First-principles data

V_O in a-InGaZnO4 (cooling rate 270 K/ps), realization no. 4 of the 168-atom cell
functional: HSE06 (relaxed in HSE06) + transition-state theory with r2SCAN prefactors
remark: a learned potential made the glass; not checked against measurements; corrected for the glass's own relaxation
log10 of the defect's diffusivity in cm²/s (at 100 °C, Fermi level at the conduction band minimum, with trapping at charge 0): -25.7
log10 of the defect's diffusivity in cm²/s (at 200 °C, Fermi level at the conduction band minimum, with trapping at charge 0): -20.6
log10 of the defect's diffusivity in cm²/s (at 300 °C, Fermi level at the conduction band minimum, with trapping at charge 0): -17.3
log10 of the defect's diffusivity in cm²/s (at 400 °C, Fermi level at the conduction band minimum, with trapping at charge 0): -14.9

surface-bound SiCl2F on (210)-oriented HfSi (silicon termination, axial lengths b < c < a)
functional: optB88-vdW//rev-vdW-DF2
remark: the same calculation in rev-vdW-DF2 missed its lab check
formation energy (against HF(g), SiH4(g), HCl(g) and H2(g)): -4.75 eV

amorphous AlOF model, reaction Al* + 3 F* + 2 Si(CH3)3(OCH3)(g) → Al vacancy + AlF(OCH3)2(g) + 2 SiF(CH3)3(g) at a top Al atom (originally bonded to 4 F and 2 O), reconstructed surface, 1.39 nm² cell
functional: r2SCAN+rVV10
remark: this method missed its lab check on which materials etch; one site of one small amorphous model
overall reaction energy per atom removed: 5.50 eV

a free-standing (101) film of 8 cation layers cut from polar orthorhombic (Pca21) HfO2, polar axis c, with 3 HCl taken up on each face per 36 Å² cell, faces named by its polarization as cut
functional: r2SCAN on r2SCAN+rVV10 geometries
remark: not checked against measurements; the film left that phase as it relaxed, and what it became depends on the search; sensitive to the arrangement of H
vacuum level at the polarization's positive face minus that at its negative face: -0.29 eV

electron-attachment-induced cleavage of vapor-phase HCOOH into neutral HOCO and the atomic hydrogen anion, parent molecule: formic acid
functional: B2GP-PLYP-D3(BJ)//ωB97X-D3(BJ)
remark: not checked against measurements
thermochemical threshold energy at 0 K: 3.65 eV

WC (P-6m2), dissolved Co, rich limits set by the pure elements or spontaneous vacancies, ignoring other compounds
functional: RPBE on r2SCAN geometries
remark: the same calculation in r2SCAN missed its lab check
equilibrium activation energy of diffusion by W vacancies, from its most stable site (W-rich): 9.10 eV
equilibrium activation energy of diffusion by C vacancies, from its most stable site (W-rich): 6.81 eV
equilibrium activation energy of diffusion by W vacancies, from its most stable site (C-rich): 8.69 eV
equilibrium activation energy of diffusion by C vacancies, from its most stable site (C-rich): 8.02 eV

amorphous Si3N4 with 4.3 NH2 and 4.3 NH per nm², reaction N-H* + MoCp2H2 → N-MoH2(C5H5)* + CpH (MoCp2H2 = bis(cyclopentadienyl)dihydridomolybdenum), 1.16 nm² cell, gas at 10 Pa
functional: transition-state theory on ωB97M-V//r2SCAN+rVV10
remark: r2SCAN+rVV10 missed its lab check on sticking probabilities; its edge-sharing tetrahedra may be unusually reactive; one patch of a glass that a learned potential made; the slab has a lower form
Arrhenius activation energy of the reaction from the adsorbed state (250 °C): 2.60 eV
log10 of the rate constant of the reaction from the adsorbed state in s⁻¹ (250 °C): -13.4
log10 of the reverse rate constant in s⁻¹ (250 °C): 4.2
log10 of the reaction probability per collision (250 °C): -22.5

Ruddlesden-Popper Sr3Ti2O7 with 2 Ba for Sr in 2 formula units, lowest arrangement found, stress-free, space group I4/mmm
functional: r2SCAN+rVV10
remark: not checked against measurements
mean bond length of Sr: 2.654 Å
shortest bond of Sr: 2.469 Å
effective coordination number of Sr: 8.5
largest displacement of Sr from its ideal site: 0.03 Å
mean bond length of Ba: 2.816 Å
shortest bond of Ba: 2.780 Å

surface reaction CH3C(CH2)CC(CH2)CH3_ads → CH3C(CH)CC(CH2)CH3_ads + H_ads on single-crystal Ru(10-11)
functional: optB88-vdW//rev-vdW-DF2
remark: not checked against measurements
reaction energy (each species adsorbed separately): -0.36 eV

the third transition state in the aqueous cleavage of the Si-O bond of Si(OSiH3)(OH)F-OSiH3 (a cluster model of SiO2) by H3PO4, 3 further explicit waters, etchant at 1 mol/L, associative path; at this point: Si-O breaks
functional: ωB97M-V/SMD//B3LYP-D4
Si-O Wiberg bond order (bond to the leaving group): 0.20
intrinsic atomic orbital charge on the central Si: 1.96 e
intrinsic atomic orbital charge on the leaving O: -0.88 e

NiSi (Pnma), MnP-type, b < a < c, uniaxial tension along [010], all other stress components relaxed
functional: r2SCAN meta-GGA
Young's modulus (at small strain): 95 GPa

the gas-phase reaction Zn(dmae)2 → Zn(dmae) + dmae, dmae: 2-dimethylaminoethoxo
functional: a collision-limit estimate on CCSD(T)//PBE0-D3(BJ)
remark: not checked against measurements
log10 of an upper bound on the high-pressure rate constant in s⁻¹ (200 °C): -27.4
log10 of an upper bound on the high-pressure rate constant in s⁻¹ (300 °C): -18.8
log10 of an upper bound on the high-pressure rate constant in s⁻¹ (400 °C): -12.8

gaseous methylsilane (SiH3Me), Si atom (bonded to 3 H and C), free molecule
functional: HSE06 ΔSCF on r2SCAN+rVV10 geometries
core-level Si 2p3/2 binding energy (from the vacuum level, calibrated to one measured line): 106.66 eV
core-level Si 2p3/2 binding-energy shift (relative to Si bonded to 4 H in gaseous SiH4): -0.44 eV

bare W(110), reaction [C5H14NSi]* + Si2Cl6 → Cl* + [C5H14NSi]Si(SiCl3)Cl2* at a full inhibitor layer of (dimethylamino)trimethylsilane (bound by SiMe3(NMe2) → SiC5H14N* + ½ H2; 2.0 per nm²), 1.48 nm² cell
functional: r2SCAN+rVV10
remark: an unconfirmed saddle
Bader charge of the reacting W atom at the transition state: -0.07 e
Bader charge of the reacting N atom at the transition state: -1.63 e
Bader charge of the reacting Si atom at the transition state: 2.06 e
Bader charge of the reacting Cl atom at the transition state: -0.70 e

Si on the Co site at the coincidence interface between B20 CoSi(001) and O-terminated α-quartz SiO2(0001), ground-state site, one antisite per 1.54 nm² of interface, 8:7 surface-cell match, rotation angle 0°, SiO2 under 2.9% and 1.8% in-plane strain
functional: r2SCAN meta-GGA
remark: an idealized interface, with no sites tried inside the SiO2; the partner has distorted; the host has moments that may be an artifact; the interface was relaxed in a higher electronic state
shortest Si-Co distance from the antisite atom: 2.21 Å
shortest Si-Si distance from the antisite atom: 2.56 Å
Bader charge of the Si antisite atom: 0.36 e
Voronoi volume of the Si antisite atom: 12.2 Å³

RhScSi2 (Pnma), crystal structure from r2SCAN, cell edges b, a, c in order of increasing length
functional: r2SCAN + Boltzmann transport with a constant mean free path
remark: not checked against measurements
transverse orbital magnetoresistance Δρ/ρ (averaged over three axes, with field times mean free path at 100 T nm): 3.1 %
transverse orbital magnetoresistance Δρ/ρ (averaged over three axes, with field times mean free path at 1000 T nm): 73 %
longitudinal orbital magnetoresistance Δρ/ρ (averaged over three axes, with field times mean free path at 100 T nm): 1.3 %
longitudinal orbital magnetoresistance Δρ/ρ (averaged over three axes, with field times mean free path at 1000 T nm): 22 %